Calculated properties

Formula	Symmetry	Case	Functional	Remark	Computed photodiode band gap [eV]
As₃In₅P₂	Imm2, No. 44	-	HSE06, with r²SCAN's spin-orbit correction	-	0.72
IrSbSe	Pmn2₁, No. 31	wavelength: 980, thickness: 1000, diameter: 20, bias: 1, gap: HSE06, bands: hse06	HSE06, with r²SCAN's spin-orbit correction	-	0.76
CrVO4-type InPO4	Cmcm	wavelength: 193, thickness: 2000, diameter: 80, bias: 5, gap: HSE06, bands: semilocal	HSE06, with r²SCAN's spin-orbit correction	-	4.47
Ce2CdN2Se2	P42/nmc	-	HSE06, with r²SCAN's spin-orbit correction	-	1.77
MgSn2O5	Cmc21	wavelength: 266, thickness: 1000, diameter: 30, bias: 2, gap: HSE06, bands: semilocal	HSE06, with r²SCAN's spin-orbit correction	-	3.69
scheelite-type sodium metaperiodate	-	wavelength: 248, thickness: 2000, diameter: 80, bias: 5, gap: HSE06, bands: semilocal	HSE06, with r²SCAN's spin-orbit correction	-	3.87
Ge₄MgS₂	R3̄m, No. 166	wavelength: 850, thickness: 1500, diameter: 30, bias: 3, gap: HSE06, bands: hse06	HSE06, with r²SCAN's spin-orbit correction	-	1.13
bixbyite yttrium(III) oxide	-	wavelength: 193, thickness: 2000, diameter: 50, bias: 3, gap: HSE06, bands: semilocal	HSE06, with r²SCAN's spin-orbit correction	-	5.65
zirconium tin oxide ZrSnO₄	I4₁md, No. 109	wavelength: 193, thickness: 1200, diameter: 40, bias: 3, gap: HSE06, bands: semilocal	HSE06, with r²SCAN's spin-orbit correction	-	4.05
cerium thorium oxide CeTh₄O₁₀	I4/mmm, No. 139	-	HSE06, with r²SCAN's spin-orbit correction	-	3.29
Y2CS	P63/mmc	wavelength: 850, thickness: 600, diameter: 5, bias: 1.2, gap: HSE06, bands: hse06, electron mobility: 120	HSE06, with r²SCAN's spin-orbit correction	with an input set by hand	0.66